Within r²SCAN, SnF₄ (I4/mmm) is found to have a magnetic moment of 0.00 Bohr magnetons per atom.
Within r²SCAN, PtAsP (P2₁3) is found to have a magnetic moment of 0.00 Bohr magnetons per atom.
Within r²SCAN, Mn₅Fe₅Ga₂ (Cm) (remark: the magnetic order is undecided) is found to have a magnetic moment of 0.55 Bohr magnetons per atom.
antiperovskite Tb₃AlC was studied in r2SCAN+rVV10 (remark: 4f moments left out), where its magnetic moment equals 0.00 Bohr magnetons per atom.